Calculated properties

HSE06 on r2SCAN geometries predicts that wurtzite CdSe (P63mc) with I on 6.25% of the Se sites (1.1×10²¹ cm⁻³) (periodic array of neutral dopants, at the undoped r2SCAN+rVV10 lattice, no spin-orbit coupling) (remark: not checked against measurements) has a dopant scattering potential for electrons (rms matrix element times cell volume, between states 0.45 Å⁻¹ apart and 0.98 eV from the band edge) of 16 eV Å³.
r2SCAN meta-GGA predicts that B on Mg's site next to F on O's site in MgO (Fm-3m) (charge +2, Cs symmetry, local vibrational mode: the 3rd highest of 4, mostly of atoms other than the defect's B and F) has a share of the mode's kinetic energy (on an O 1.41 Å from the defect's B, the higher in share of 2 such) of 0.32, a share of the mode's kinetic energy (on an O 1.41 Å from the defect's B, the lower in share of 2 such) of 0.32, a share of the mode's kinetic energy (on an O 1.40 Å from the defect's B) of 0.29 and a share of the mode's kinetic energy (on the defect's B) of 0.04.
HSE06 hybrid DFT gives As_N-N_i in hexagonal GaN (N↑ − N↓ equivalent to 0 μB at q = +3 and 1 μB at q = +2) (remark: it has rearranged away from the named sites; one charge is never the lowest (negative U)) a transition level above valence band (+3/+2) of 1.58 eV and a transition level below conduction band (+3/+2) of 1.63 eV.
DD-r2SCAN predicts that Au on Ti's site in rutile TiO2 (P42/mnm) (net spin 1 μB at charge 0 and 0 μB at charge -1, in a metastable form at charge 0 and -1) (remark: one charge is never the lowest (negative U); depends on the cell's size; the host also self-traps holes; a lower state was found; such barriers missed their lab check, and real ones can be far lower) has a Marcus capture barrier (hole capture at charge -1) of 0.26 eV.
HSE06 hybrid DFT predicts that Na on Al's site in α-Al2O3 (R-3c) (charge 0, spin 1, about C1 symmetry, nucleus: O with 3 Al at 1.87 to 1.96 Å and 1 Na at 2.11 Å, with the most spin, mean of 2 alike) has a principal ¹⁷O hyperfine value (smallest in size) of 26.1 MHz, a principal ¹⁷O hyperfine value (middle in size) of 26.2 MHz, a principal ¹⁷O hyperfine value (largest in size) of -128 MHz and a core-polarization part of the isotropic ¹⁷O hyperfine coupling of 42.9 MHz.
RPBE ΔSCF on r2SCAN+rVV10 geometries gives a C atom (in C8H13Pt; bonded to 3 C) of reacted Pt(MeCp)Me3 (split into C8H13Pt (on Ta) and CH3 (on Ta)) on bare Ta(110) (coverage 0.81 per nm²) (remark: not checked against measurements; other products may be lower) a core-level C 1s binding-energy shift (relative to C bonded to 3 C and Pt in gaseous Pt(MeCp)Me3, after adding the adsorbate-free surface's work function) of -1.68 eV.
r2SCAN ΔSCF on r2SCAN+rVV10 geometries gives a Cl atom (in ClF2; bonded to 2 F, and to O of the surface) of reacted ClF3 (split into ClF2 (on O and Zn) and F (on Zn)) on hydroxylated wurtzite ZnO(0001), with 5.6 bridging OH per nm² (coverage 0.92 per nm²) (remark: not checked against measurements; the slab has an unscreened polarization field; other products may be lower) an initial-state part of the Cl 2p3/2 shift (relative to Cl bonded to 3 F in gaseous ClF3) of -2.98 eV.
r2SCAN meta-GGA predicts that an O atom (of a hydroxyl; neighbours Zn at 2.05 Å (which has 4 O), Zn at 2.06 Å (4 O), Zn at 2.09 Å (4 O); H at 1.005 Å; 1.0 Å from the defect) at interstitial H (charge +1; as a hydroxyl; nearest metals Zn at 2.3 Å, Zn at 2.4 Å, Zn at 2.8 Å, Zn at 2.9 Å and In at 2.9 Å) in amorphous indium gallium zinc oxide with an atomic ratio of In:Ga:Zn = 1:3:6 (remark: not checked against measurements; a learned potential made the glass; without the cell's charged background, about 0.2 eV higher per unit of positive charge; with the core hole its sign may differ) has an initial-state O 1s binding-energy shift (relative to its element's mean in the defect-free film) of 0.84 eV and an initial-state O 1s binding-energy shift (relative to the same atom without the defect) of 1.12 eV.
PBE0-D3(BJ)//ωB97X-D3(BJ) predicts that a reaction intermediate along the gas-phase insertion pathway from TiF4 and GeH2 to Ti(GeH2F)F3 (multiplicity 1, old and new bonds coexisting, off-pathway) (remark: not checked against measurements) has an enthalpy at 298 K relative to the separated reactants of -63.7 kJ/mol.
r2SCAN meta-GGA predicts that monoclinic (P21/c) HfO2 with La on 12.5% of the cation sites and compensating vacancies on 3.12% of the O sites (clamped to the polar phase's (001) plane at 0% biaxial strain, in its own lowest orientation, one quasi-random Hf28La4O62 cell) (remark: not checked against measurements) has an energy relative to the polar Pca21 film of -10.1 meV per formula unit.
r2SCAN+rVV10 gives one Zr adatom at the A step of Os(0001), the step with a square microfacet (remark: this method missed its lab check on barriers) a hopping barrier on the upper terrace of 0.389 eV, a hopping barrier along the step's foot of 0.713 eV, a Ehrlich-Schwoebel barrier by a hop (descent saddle less terrace saddle) of 0.729 eV and a Ehrlich-Schwoebel barrier by exchange (descent saddle less terrace saddle) of 1.025 eV.
rev-vdW-DF2//r2SCAN+rVV10 gives the removal of one surface atom as IrO3(g) on O-adsorbed Ir(100) (θ = 13.6 O/nm², initially adsorbate-free surface) (cell area 1.18 nm²) (remark: not checked against measurements; an upper bound) a removal energy (at the easiest site found, with any ligands taken from the surface) of 4.09 eV.
ωB97M-V/SMD//B3LYP-D4 with no outer waters gives [NbOBr(OH)2(H2O)2] in aqueous solution (distorted octahedral, S = 0) a HOMO energy of -9.890 eV, a LUMO energy (may be a diffuse state) of 0.433 eV, a continuum solvation energy of -141.5 kJ/mol and a dipole moment of 12.66 D.
r2SCAN meta-GGA gives beryllium diffusion via vacancies in ZrN (Fm-3m) (Zr-site substitutional–vacancy pair, vacancy also on the Zr site) (remark: this method missed its lab check) an activation energy of diffusion at a fixed vacancy concentration of 2.87 eV.
r2SCAN meta-GGA gives an In atom (with a share of the trapped electrons; neighbours O at 2.11, 2.22, 2.35, 2.45 and 2.49 Å; nearest metal In at 2.74 Å; 5.95 Å from the defect) at interstitial H (charge -1; as a hydroxyl; nearest metals Ga at 2.3 Å, Zn at 2.5 Å, Zn at 3.0 Å, In at 3.2 Å and Zn at 3.4 Å) in amorphous indium gallium zinc oxide with an atomic ratio of In:Ga:Zn = 1:3:2 (remark: not checked against measurements; a learned potential made the glass; metals trap two of the electrons, and in HSE06 such forms are almost never as stable as charge +1; without the cell's charged background, about 0.2 eV higher per unit of positive charge; with the core hole its sign may differ) an initial-state In 1s binding-energy shift (relative to its element's mean in the defect-free film) of -0.15 eV and an initial-state In 1s binding-energy shift (relative to the same atom without the defect) of -0.37 eV.
RPBE gives an ordered alloy with C substituting for 1 of 8 Ga atoms in GaAs (F-43m) (F-43m Ga7CAs8 cell, zero net charge, [111] tensile loading, transverse and shear stresses relaxed) (remark: the structure may change to another form before the highest stress) a true tensile stress (at 10.9% tensile strain) of 4.97 GPa, a true tensile stress (at 11.6% tensile strain) of 5.25 GPa, a true tensile stress (at 12.2% tensile strain) of 5.52 GPa, a true tensile stress (at 13.4% tensile strain) of 5.99 GPa and a true tensile stress (at 15.9% tensile strain) of 6.66 GPa.
HISS predicts that Hf on Ga's site near the interface of amorphous HfO2 on amorphous InGa3Zn2O8 (2.8 Å into the amorphous InGa3Zn2O8 from interface 1, at a site bonded to 4 O) (remark: one site in one model; shallow levels aren't counted; includes a wider rearrangement of the stack) has a stable charge across the gap of amorphous InGa3Zn2O8 of 1 e.
r2SCAN on r2SCAN+rVV10 geometries predicts that a Si atom (bonded to 2 H and 2 I, and to N of the surface) of intact adsorbed SiH2I2 on (2×1)-reconstructed Si(100) surface with one Si–NH2 and one Si–H per dimer, all Si–NH2 on the same side of the row (adsorption density 0.85 nm⁻²) (remark: at best metastable, as a reacted form is lower) has a Bader charge of Si (ground state) of 2.39 e, a Bader charge of Si (with the core hole, counting its charge) of 1.29 e and an adsorbate's gain of Bader electrons with the core hole (which overstates the charge transfer) of 0.33.
HSE06 (partly with r2SCAN force constants) + T-matrix and Boltzmann transport gives a Ta_C center in 4H-SiC (4H, C(k) site, q = +3, off-center Ta (vacancy-interstitial-like), no phonon-carrier scattering, orientational average) (remark: the same calculation in r2SCAN missed its lab check on dopants that give free carriers; the defect's scattering is probably a little low; from a small supercell, whose images affect the defect strongly) a lattice thermal conductivity at 300 K (1e17 defects/cm³) of 461 W/(m K), a lattice thermal conductivity at 300 K (1e18 defects/cm³) of 404 W/(m K), a lattice thermal conductivity at 300 K (1e19 defects/cm³) of 255 W/(m K) and a lattice thermal conductivity at 300 K (1e20 defects/cm³) of 96.3 W/(m K).
HSE06 + one-dimensional multiphonon theory gives a V_B center in h-BN (P63/mmc) (N↑ − N↓ equivalent to 1 μB at q = 0 and 2 μB at q = -1) (remark: may be a broken-symmetry spin state; other routes probably dominate; such values missed their lab check badly, and real capture can be far faster) a direct multiphonon capture cross-section at 300 K (hole capture at charge -1) of 6.6e-21 cm², a direct multiphonon capture cross-section at 150 K (hole capture at charge -1) of 1e-20 cm², a direct multiphonon capture cross-section at 450 K (hole capture at charge -1) of 6.9e-21 cm², a direct multiphonon capture coefficient at 300 K (hole capture at charge -1) of 5e-14 cm³/s and an activation energy of the capture cross-section near 300 K (hole capture at charge -1) of -0.01 eV.
r2SCAN+rVV10 gives one H2O molecule in a-SiCN:H with 21 at.% H (modeled as Si46N32C26H28) (at one cell's bottleneck, in a ring of 10 Si, 6 C and 4 N atoms, centred 1.71 Å from the nearest atom of the undisturbed glass, closest contact H to H 1.60 Å) (remark: not checked against measurements; the glass is a bond-switching model; for the intact gas, which may also react with the glass) a barrier to permeation (highest point of the easiest path through the glass, relative to the free gas) of -0.04 eV, a barrier to diffusion (highest point of the easiest path through the glass, relative to the lowest site) of 1.21 eV and a zero-point correction to the barrier to permeation of 0.09 eV.
r2SCAN on r2SCAN+rVV10 geometries gives a surface O atom (bonded to 2 Ga, and to Ti of the adsorbate; 1.8 Å below the adsorbate-free surface's top heavy atom) beside the adsorbed product of the step O-H* + Ti(OiPr)4 → O-Ti(OiPr)3* + iPrOH on OH-terminated β-Ga2O3(010) with 5.8 terminal and 5.8 bridging hydroxyls per nm² (adsorption density 0.73 nm⁻²) (remark: the product may have lower forms) a Bader charge of O (ground state) of -1.26 e and a Bader charge of O (with the core hole, counting its charge) of -0.77 e.
PBEsol on rescaled r2SCAN geometries gives one Cl atom captured by the Ir monovacancy in IrSi (Pnma) (Cl with 4 Si and 1 Ir neighbors, incl. vacancy formation, μ_Cl from HCl with H2 released, μ_Ir from pure Ir) (remark: not checked against measurements) a solution energy (without zero-point energy) of 4.01 eV and a solution energy (with zero-point energy from r2SCAN) of 4.01 eV.
ωB97M-V/SMD//B3LYP-D4 predicts that aqueous Si–Si bond cleavage in SiH(SiH3)(OH)-SiH3 (a cluster model of silicon) by H2O with the assistance of NH3 (3 extra explicit H2O, [etchant] = 1 M, associative pathway) (remark: this method missed its lab check) has an electronic energy of the product complex relative to the separated reactants of -133.6 kJ/mol.
rev-vdW-DF2 on r2SCAN+rVV10 geometries predicts that one Re atom on free-standing monolayer 1H-MoTe2 with one Te vacancy in the upper face (remark: the same calculation in r2SCAN+rVV10 missed its lab check) has a binding energy (at its deepest site, against the free atom, positive if bound) of 6.07 eV and an energy relative to an adatom on the pristine sheet (at its deepest site) of -4.54 eV.
r2SCAN with a full core hole gives an O atom (neighbours Ga at 1.87 Å (which has 4 O), Ga at 1.88 Å (4 O), Zn at 1.99 Å (4 O)) in a-GaZnO (Ga:Zn = 1:1) (no defects, quench #6, broadening = 1 eV, energy calibrated to expt. ZnO peak) (remark: not checked against measurements; a learned potential made the glass) a peak cross-section of the O K-edge absorption (1st of 2 peaks) of 1.12 Mb and a peak cross-section of the O K-edge absorption (2nd of 2 peaks) of 1.01 Mb.
ωB97M-V/SMD//B3LYP-D4 with 12 explicit outer waters plus a DLPNO-CCSD(T) correction found without them gives the aqueous half-reaction [SnCl2(OH)2(H2O)2] + 2 H⁺ + 2 e⁻ ⇌ [SnCl2(H2O)] + 3 H2O (remark: the method's mean absolute error on like measurements is 0.08 V) a standard reduction potential vs SHE of 0.18 V.
ωB97M-V/SMD//B3LYP-D4 predicts that the aqueous cleavage of the Si-O bond of Si(SiH3)3-OH (a cluster model of silicon) by acid hydrolysis with H3O⁺ (3 extra explicit H2O, [etchant] = 1 M, associative pathway) (remark: this method missed its lab check; the change with temperature is unreliable; rough, as its top isn't a saddle; probably too high, as the hydronium must stay beside the bond) has a Gibbs energy barrier at 80 °C (largest rise from the reactants or any minimum reached first) of 81.3 kJ/mol, a log10 of the Eyring rate per bond in s⁻¹ (80 °C, 1 mol/L of etchant) of 0.8, a Gibbs energy barrier at 160 °C (largest rise from the reactants or any minimum reached first) of 97.2 kJ/mol and a log10 of the Eyring rate per bond in s⁻¹ (160 °C, 1 mol/L of etchant) of 1.2.
HSE06 on r2SCAN geometries predicts that a Zn atom (bonded to 4 O; 2.96 Å from the defect) at interstitial H (charge -1; as H on metal; nearest metals Zn at 1.7 Å, Zn at 1.8 Å, Zn at 2.7 Å, Zn at 3.0 Å and Zn at 3.3 Å) in a-GaZnO (Ga:Zn = 1:2) (remark: such values missed their lab check; a learned potential made the glass; usually not the lowest form at this charge; includes a lasting rearrangement of the glass) has a quadrupole coupling C_Q of ⁶⁷Zn of 34.6 MHz.
ωB97M-V/SMD//B3LYP-D4 gives the aqueous oxidation of the Al-As bond of Al(OH)2(H2O)-AsH2 (a cluster model of AlAs) by H2O2 (3 further explicit waters, etchant at 1 mol/L, multistep oxidation) (remark: this method missed its lab check; includes the metal's uptake of water; the metal may hold too few waters) a Gibbs energy of the product complex relative to the separated reactants (25 °C) of -396.7 kJ/mol.
RPBE at r2SCAN's lattice gives La_Hf-H_i in ordered Hf0.5Zr0.5O2 (Pc) (polar orthorhombic phase, Hf and Zr in alternate (001) planes, charge -2, C1 symmetry, local vibrational mode: the 2nd highest of 3) a harmonic wavenumber of 1119 cm-1.
RPBE//rev-vdW-DF2 gives CHOH* on Ru(10-15) with C5H5 preadsorbed at 1.8 nm⁻² (A = 1.69 nm²) (remark: the same calculation in rev-vdW-DF2 missed its lab check on clean surfaces) a formation energy (against CH4(g), H2O(g) and H2(g)) of 1.48 eV.